Computed values

Formula & Space group & Method & Remark & Result \\
\hline
Cd5S3SeTe & Imm2 & PET-MAD-S 1.6 (machine-learned potential) & - & G_Hill 15.89 GPa; polycrystalline Young's modulus (Hill) 43.28 GPa; ν_H 0.362; isotropic aggregate V_P 3.775 km s⁻¹; polycrystalline shear wave velocity 1.754 km s⁻¹; Θ_D (elastic) 194.1 K \\
HfVW2 & F-43m & PET-OMAD-S (machine-learned potential) & - & G_Hill 49.69 GPa; polycrystalline Young's modulus (Hill) 137.6 GPa; elastic tensor component C11 271.3 GPa; elastic tensor component C12 161.2 GPa; elastic tensor component C44 46.40 GPa; ν_H 0.384 \\
CaMg7Se8 & F-43m & PET-OMAD-S (machine-learned potential) & - & G_Hill 8.38 GPa; polycrystalline Young's modulus (Hill) 23.67 GPa; elastic tensor component C11 51.23 GPa; elastic tensor component C12 41.49 GPa; elastic tensor component C44 12.06 GPa; largest normal-mode wavenumber at the simulation cell's Brillouin-zone center 293.5 cm⁻¹ \\
In6P2AsSb3 & P3m1 & DFT (PBEsol) & - & G_Hill 24.06 GPa; polycrystalline Young's modulus (Hill) 62.25 GPa; elastic tensor component C11 86.88 GPa; elastic tensor component C12 33.47 GPa; elastic tensor component C13 29.14 GPa; elastic tensor component C33 95.81 GPa \\
BiSbSTe2 & C2/m & rVV10 & - & G_Hill 18.81 GPa; polycrystalline Young's modulus (Hill) 47.41 GPa; ν_H 0.261 \\
MgHf3N4 & Pm-3m & PET-OMAD-S (machine-learned potential) & - & G_Hill 179.8 GPa; polycrystalline Young's modulus (Hill) 424.1 GPa; elastic tensor component C11 515.5 GPa; elastic tensor component C12 72.77 GPa; elastic tensor component C44 156.4 GPa; ν_H 0.179 \\
WPtCuZn & F-43m & hybrid DFT (HSE06) & doubtful: the cell is unstable against strain in DFT & G_Hill 32.88 GPa; polycrystalline Young's modulus (Hill) 93.86 GPa; elastic tensor component C11 217.5 GPa; elastic tensor component C12 214.2 GPa; elastic tensor component C44 101.7 GPa; ν_H 0.427 \\
In4AlP3N2 & Cm & DFT (PBEsol) & - & G_Hill 39.85 GPa; polycrystalline Young's modulus (Hill) 104.3 GPa; largest normal-mode wavenumber at the simulation cell's Brillouin-zone center 662.6 cm⁻¹; mixing energy relative to In4AlP5 and In4AlN5 in the Imm2 structure 102.2 meV per atom; ν_H 0.308; Vickers hardness H_V from an empirical formula 6.017 GPa \\